Bi1 Cl1 Se1 (space group P3m1) by rVV10 (remark: without LO-TO splitting) => top zone-centre optical mode 182 cm-1
ZrPt4Sn intermetallic (space group F-43m) by HSE06 => near-Fermi-level density of states (DOS, window half-width ≈ 0.2 eV) 0.333 states/eV per atom, polycrystalline shear modulus in the Voigt-Reuss-Hill approximation 60.99 GPa, E_Hill 166.9 GPa, C11 271.5 GPa, C12 180.5 GPa, C44 74.22 GPa
WC-type MoP, uniaxial ε_[1-100] = +2.4%, ε⊥ = 0 by HSE06 => lowest zone-centre optic mode frequency (negative when imaginary) 401.3 cm-1
TaVIr2O8 (tantalum vanadium iridium oxide) (space group Immm) by HSE06 => calculated VBM–CBM gap 0.00 eV